DFT results

- CaIn2Te4 (space group I422, tetragonal): r²SCAN elastic constant C11 29.17 GPa, elastic constant C12 28.89 GPa, elastic constant C13 13.68 GPa, elastic constant C33 72.88 GPa, elastic constant C44 14.81 GPa
- Rh8Li3ZnGe4 (space group I4/mmm, tetragonal): LDA density of states within about 0.4 eV of the Fermi level 0.274 states/eV per atom